DFT results

Formula  Symmetry  Case  Functional  Remark  Result
gas-phase reaction Al(CH3CH(CH3)O)(CH3)2 + SiH3NHSiH3 → Al(CH3CH(CH3)O)(N(SiH3)2)(CH3) + CH4  -  second reactant: a molecular model of an imide bridge; surface modeled: silicon nitride  CCSD(T)//ωB97X-D3(BJ)  not checked against measurements  ΔrH(298 K) -113.2 kJ/mol
gas-phase dissociation GaCl2(OtBu) → GaCl(OtBu) + Cl  -  -  r2SCAN-D4//ωB97X-D3(BJ)  not checked against measurements  bond dissociation energy (BDE) at 0 K 4.12 eV
gaseous [FeCl3]2  -  -  ωB97M(2)//PBE0-D3(BJ)  a ground state's spin is unsure  energy of the undecet relative to the singlet 7.6 kJ/mol
clean Ru(0001) surface  -  trichloro(cyclopentadienyl)hafnium adsorbed on a full inhibitor layer of acetic acid (bound by AcOH → C2H3O2* + ½ H2; 7.6 per nm²), less one molecule per cell,, 1.57 nm² cell  optB88-vdW//r2SCAN+rVV10  not checked against measurements  non-dissociative adsorption energy (negative if bound) -0.57 eV
the gas-phase dissociative ionization e⁻ + GaF3(OMe2) → GaF3⁺ + Me2O + 2 e⁻  -  -  ωB97M-V//ωB97X-D3(BJ)  not checked against measurements  Eth (thermochemical, 0 K) 15.12 eV
bare, unpassivated (0001) surface of the α polymorph of Al2O3  -  C atom (in CH3; bonded to 3 H, and to Al of the surface) of reacted AlMe2(OiPr) (split into C4H10AlO (on Al and O) and CH3 (on Al)), coverage 0.73 per nm²  PBEsol ΔSCF on r2SCAN+rVV10 geometries  not checked against measurements; other products may be lower  C 1s core-level shift with respect to C bound to 3 H and Al in gaseous dimethylaluminum isopropoxide -0.69 eV
hydroxylated monoclinic ZrO2(-111), with 4.5 bridging OH per nm²  -  H2O adsorbed on a full inhibitor layer of butanethiol (bound by BuSH + OH* → C4H9S* + H2O; 3.0 per nm²), 1.33 nm² cell  transition-state theory on optB88-vdW//r2SCAN+rVV10  r2SCAN+rVV10 missed its lab check on layers' densities and losses  kB T² d ln k_des/dT for molecular desorption at 250 °C 0.76 eV; lg(k_des/s⁻¹), molecular desorption, T = 150 °C 7.3; lg(k_des/s⁻¹), molecular desorption, T = 250 °C 9.0; lg(k_des/s⁻¹), molecular desorption, T = 350 °C 10.2; lg(k_des/s⁻¹), molecular desorption, T = 450 °C 11.0
the reaction BHOC(CH3)(CHC(CH3)(O))* → BOC(CH3)(CHC(CH3)(O))* + H* on Mo(110)  -  -  rev-vdW-DF2  -  B–H distance in the transition state, breaking bond 1.80 Å; imaginary frequency of the transition state (magnitude, rigid slab) 564 cm^-1; q_ads(TS), net Bader charge -1.77 e; ZPE correction to Ea,fwd -0.10 eV
P42/nmc tetragonal ZrO2, Ga on 6.25% of cation sites, compensating O vacancies on 1.56% of O sites  -  clamped to the polar phase's (001) plane at -2% biaxial strain, in its own lowest orientation, one quasi-random Zr30Ga2O63 cell  DFT (PBEsol)  not checked against measurements  shortest pseudocubic lattice parameter 4.940 Å; intermediate-length cell edge in the pseudocubic setting 5.101 Å; pseudocubic long-axis length 5.142 Å
bare Cu2O(111)  -  ordered monolayer of the phosphonic acid C6H6F9O3P (R-PO(OH)2 → RPO3H* + H*, R = 1H,1H,2H,2H-perfluorohexyl, H* on a surface anion), 2.15 molecules per nm², 2 per cell  rev-vdW-DF2  this kind of calculation missed its lab check; such tilts were far too large; a non-stoichiometric surface may be more stable; a proton has passed between the heads, so the equation gives their average form; includes a rearrangement of the surface  mean polar angle of the tail axes w.r.t. the surface normal 71 deg
clean Cu(111) surface  -  O atom (in CO; bonded to C) of reacted Fe(CO)5 (split into C4FeO4 (on Cu) and CO (on Cu)), coverage 1.14 per nm²  r2SCAN on r2SCAN+rVV10 geometries  other products may be lower  ground-state q_Bader(O) -1.06 e; Bader atomic charge q(O) in the core-hole final state, hole charge counted -0.72 e; Bader electron gain ΔN of the adsorbate in response to core ionization (overestimates the transferred charge) 1.01
(101) surface of α-cristobalite SiO2 with a single-silanol density of 4.9 nm⁻²  -  C atom (in a molecule with no bond to the surface; bonded to H and 2 C) of intact adsorbed hexafluoroacetylacetone (enol), coverage 0.61 per nm²  HSE06 ΔSCF on r2SCAN+rVV10 geometries  its lab check passed, but had no case like this  C 1s XPS binding energy referred to the vacuum level of the surface before adsorption and calibrated to a single measured peak 291.82 eV
gas-phase reaction InCl3(py) → InCl3 + pyridine  -  py: pyridine  PBE0-D3(BJ)  this method missed its lab check  reaction enthalpy for bond cleavage at 298 K 133.3 kJ/mol; entropy change of the reaction at 298 K and 1 bar 152 J/(mol K)
N occupying the oxygen site in amorphous 5:1:6 In-Ga-Zn oxide  -  at an O site originally bonded to Ga at 1.84 Å, In at 2.06 Å, In at 2.16 Å  DD-PBE0  a learned potential made the glass; not checked against measurements, and a related check on crystals missed; a single hole may be bound too weakly; one site in one model  (1+/0) level's depth below the conduction band minimum 1.45 eV; (0/1-) level's depth below the conduction band minimum 1.01 eV; (1+/0) level relative to the valence band maximum 1.52 eV; (0/1-) level relative to the valence band maximum 1.96 eV
amorphous ternary oxide containing indium and zinc in a mole ratio of 1 to 3  -  O atom (bonded to 2 In and 2 Zn at 1.99 to 2.26 Å), defect-free, quenched sample 3  LAK on r2SCAN geometries  such values missed their lab check; a learned potential made the glass  electric quadrupole coupling constant C_Q of the O-17 nucleus 2.77 MHz
gaseous W(CO)2(NO)⁻  -  singlet, anion of: dicarbonyl(nitrosyl)tungsten  ωB97X-D3(BJ)  a ground state's spin is unsure  q_Hirshfeld(W) 0.07 e; lowest carbonyl ligand Hirshfeld charge q(CO) -0.32 e; most positive Hirshfeld charge on a single CO ligand -0.28 e; Hirshfeld charge on the nitrosyl ligand -0.48 e
ClF3 on the bare p(2×2)-reconstructed Si(100) surface with buckled dimers  -  coverage 0.85 per nm², reacted: split into Cl (on Si) and 3 × F (on Si), 3 Cl-F bonds opened  HSE06-D3//r2SCAN+rVV10  the same calculation in r2SCAN+rVV10 missed its lab check  adsorption energy of the reacted state relative to the gas-phase molecule (negative if exothermic) -14.98 eV
parallel bilayer of SnS2 on ZrS2 in AbC CaB stacking  -  sites lettered from the bottom, anions in capitals, strained to a common lattice  rev-vdW-DF2  not checked against measurements; sensitive to the choice of valence shells  ΔE relative to AbC AbC stacking 78.85 meV per unit cell; vertical separation between the closest atomic planes of neighboring layers 3.542 Å
TiN(100) (clean surface)  -  H2O adsorbed on a full inhibitor layer of aniline (bound by aniline → C6H6N* + ½ H2; 4.5 per nm²), 1.78 nm² cell  r2SCAN+rVV10  -  Δμz of the cell on adsorption, with z along the outward normal and positive meaning positive end outward 0.03 e Å; work function change upon adsorption -0.03 eV; zero-point energy correction to the adsorption energy 0.11 eV; harmonic ΔS of adsorption at 250 °C and 1 bar -162 J/(mol K)
In in place of one Ni atom 0.2 Å below the Al/Ni-terminated NiAl(110) surface  -  In relaxes off the site  rev-vdW-DF2  this method missed its lab check on pure metals  E_sub (In from InH3(g) − 3/2 H2(g), Ni to FM bulk Ni) -1.79 eV; ΔE_seg (this site minus the equivalent site at 4.2 Å depth) -2.94 eV
orthorhombic O3PbZr  No. 55  Sn incorporated on the Pb sublattice, on the 4g site with 4 O neighbours at a mean 2.50 Å  DD-RSH-CAM  -  (2+/0) level relative to the valence band maximum 1.77 eV; (2+/0) level's depth below the conduction band minimum 2.60 eV
the reaction CCHCCHC* → CCHC* + CHC* on Ni(111)  -  -  optB88-vdW//rev-vdW-DF2  not checked against measurements  ΔE_rxn (species adsorbed separately) 0.52 eV
gas-phase reaction HfI4 + Si(OH)(OSiH3)3 → Hf(OSi(OSiH3)3)I3 + HI  -  second reactant: a molecular model of a lone silanol; surface modeled: silica  transition-state theory with Eckart tunneling on ωB97M-V//ωB97X-D3(BJ)  not checked against measurements; another of the model's groups binds in the highest saddle, which may lie too low; overstated, as the saddle lies below the reactants  log₁₀ reaction probability per collision (100 °C, high-pressure limit) -5.4; log₁₀ reaction probability per collision (200 °C, high-pressure limit) -5.9; log₁₀ reaction probability per collision (300 °C, high-pressure limit) -6.3; log₁₀ reaction probability per collision (400 °C, high-pressure limit) -6.4
gaseous Ru(CO)3(NMe3)⁻  -  doublet, anion of: tricarbonyl(trimethylamine)ruthenium  ωB97X-D3(BJ)  -  max. Hirshfeld spin population per carbonyl ligand 0.26; Hirshfeld spin population on the trimethylamine ligand 0.09
AlH2F on Al-terminated gamma-TiAl(110)  -  -  detailed balance with unit sticking on rev-vdW-DF2  this method missed its lab check on binding energies; a bond is so stretched that an adsorbate may be little more than its pieces  log10 k_des (s⁻¹) at 200 °C -3.5; log10 k_des (s⁻¹) at 300 °C 0.0; log10 k_des (s⁻¹) at 400 °C 2.5
reaction Ni(CH2CHCH2)(Cp)* → Ni(CH2CCH2)(Cp)* + H* on Si-terminated NiSi2(111)  -  -  rev-vdW-DF2  this method missed its lab check; only an estimate, as no saddle converged  forward barrier Ea,fwd, referenced to the adsorbed reactant 1.01 eV; transition-state level on the energy profile, with the gas-phase reactant as zero -0.71 eV
a-HfO2 slab with 6.7 surface OH per nm²  -  reaction [C2H2N3]* + Hf(NMe2)4 → NMe2* + [C2H2N3]Hf(NMe2)3* (Hf(NMe2)4 = tetrakis(dimethylamido)hafnium) at a full inhibitor layer of 1,2,4-triazole (bound by triazole + OH* → C2H2N3* + H2O; 4.2 per nm²), less one molecule per cell,, 1.19 nm² cell  rev-vdW-DF2//r2SCAN+rVV10  not checked against measurements; one patch of a glass that a learned potential made  adsorbed-product state energy with respect to the isolated reactants -0.84 eV
Ta(HI)NI* → TaNI* + HI* on the N-terminated ε-TaN(10-11) surface  -  -  RPBE//rev-vdW-DF2  -  forward barrier Ea,fwd, referenced to the adsorbed reactant 0.67 eV
In-Ga-Zn oxide (amorphous, 4:2:3 metal atomic ratio)  -  O atom (of a hydroxyl; neighbours Zn at 1.89 Å (which has 4 O), Zn at 1.93 Å (4 O); H at 0.977 Å; 0.98 Å from the defect) at interstitial H (charge +1; as a hydroxyl; nearest metals Zn at 2.4 Å, Zn at 2.5 Å, Zn at 2.6 Å, In at 2.8 Å and In at 3.6 Å)  r2SCAN ΔSCF  a learned potential made the glass; includes a lasting rearrangement of the glass; without the cell's charged background, about 0.2 eV higher per unit of positive charge  ΔBE(O 1s) relative to the O mean in the defect-free film 0.96 eV
amorphous Ga2O3  -  Ga atom (neighbours O at 1.88, 1.94, 2.08 and 2.31 Å; nearest metal Ga at 2.99 Å; 1.89 Å from the defect) with the most spin in its sphere at an O vacancy (charge +1; the missing O was bonded to 3 Ga; nearest metals Ga at 1.9 Å, Ga at 2.3 Å, Ga at 2.9 Å, Ga at 3.2 Å and Ga at 3.5 Å)  DFT (r2SCAN)  a learned potential made the glass; this form is never the stable one in HSE06  s-orbital spin population in the atom's PAW sphere 0.206 electrons; on-site p spin magnetisation within the PAW radius 0.127 electrons; l = 2 spin population in the atom's PAW augmentation sphere 0.000 electrons
wurtzite CdSe  -  Zr incorporated on the Cd sublattice  DD-RSH-CAM  a further charge may be stable  maximum stable charge state 2 e; q_min (lowest stable charge state) 0.00 e
the gas-phase dissociation InCl(NEtMe) → In(NEtMe) + Cl  -  -  PBE0-D3(BJ)//ωB97X-D3(BJ)  not checked against measurements  bond dissociation energy (BDE) at 0 K 2.52 eV